Calculated properties

| Formula | Space group | Theory | Result |
|---|---|---|---|
| CdHfF<sub>6</sub> | R-3, #148 | r²SCAN | high-frequency dielectric constant 2.10; lowest optical phonon frequency ω<sub>opt</sub>(Γ) 57 cm-1; highest optical phonon frequency for q → 0 including the nonanalytic term 651 cm-1 |
| KAuSe | Cmcm, #63 | r²SCAN+rVV10 | lowest optical phonon frequency ω<sub>opt</sub>(Γ) 24 cm-1; highest optical phonon frequency for q → 0 including the nonanalytic term 245 cm-1 |
| D88 Zr<sub>5</sub>Si<sub>3</sub> | - | r²SCAN | net magnetic moment μ 0.00 μB/atom |
| half-Heusler TiCoSb | F-43m, #216 | HSE | theoretical energy gap 1.41 eV |